Task: estimate the r²SCAN+rVV10 result for BaN [C2/m, monoclinic].
Answer: B<sub>0</sub> 31 GPa

Q: What does r²SCAN+rVV10 give for TlCl [Pm-3m]?
A: The B<sub>0</sub> is 32 GPa.
In the lab, it shows a bulk modulus of 23.5 GPa.

Task: estimate the r²SCAN+rVV10 result for C18H26K2N2O4S4 [P-1].
Answer: B<sub>0</sub> 17 GPa

Q: What does DFT (r2SCAN) give for RuCu<sub>3</sub>O<sub>6</sub> [R-3, rhombohedral]?
A: The B<sub>0</sub> is 172 GPa.

Q: What does DFT (r2SCAN) give for CuSc<sub>3</sub>O [Pm-3m, cubic]?
A: The B<sub>0</sub> is 111 GPa.

Task: estimate the DFT (r2SCAN) result for HfAg<sub>2</sub>CaF<sub>8</sub> [Pmmm, orthorhombic].
Answer: B<sub>0</sub> 79 GPa

Q: What does DFT (r2SCAN) give for MgBa<sub>3</sub>Sb<sub>2</sub>O<sub>9</sub> [P-3m1, trigonal]?
A: The B<sub>0</sub> is 135 GPa.

Task: estimate the DFT (r2SCAN) result for Pt<sub>6</sub>Si<sub>5</sub> [P2<sub>1</sub>/m, monoclinic].
Answer: B<sub>0</sub> 197 GPa

Task: estimate the DFT (r2SCAN) result for AlAg<sub>3</sub>La [I4mm, tetragonal].
Answer: B<sub>0</sub> 75 GPa

Task: estimate the r²SCAN+U result for YMnF5 [C2/c].
Answer: B<sub>0</sub> 88 GPa

Q: What does DFT (r2SCAN) give for InCo [P6/mmm, hexagonal]?
A: The B<sub>0</sub> is 101 GPa.

Q: What does r²SCAN+rVV10 give for C<sub>15</sub>H<sub>16</sub>N<sub>2</sub> [P-1, triclinic]?
A: The B<sub>0</sub> is 12 GPa.

Q: What does DFT (r2SCAN) give for In<sub>3</sub>CuIr<sub>2</sub>La<sub>3</sub> [P-62m, hexagonal]?
A: The B<sub>0</sub> is 90 GPa.

Q: What does DFT (r2SCAN) give for AlGaO<sub>2</sub> [R-3m, rhombohedral]?
A: The B<sub>0</sub> is 177 GPa.

Task: estimate the DFT (r2SCAN) result for TaSbO5 [C2/c].
Answer: B<sub>0</sub> 222 GPa

Task: estimate the DFT (r2SCAN) result for RuSmGe [P4/nmm, tetragonal].
Answer: B<sub>0</sub> 96 GPa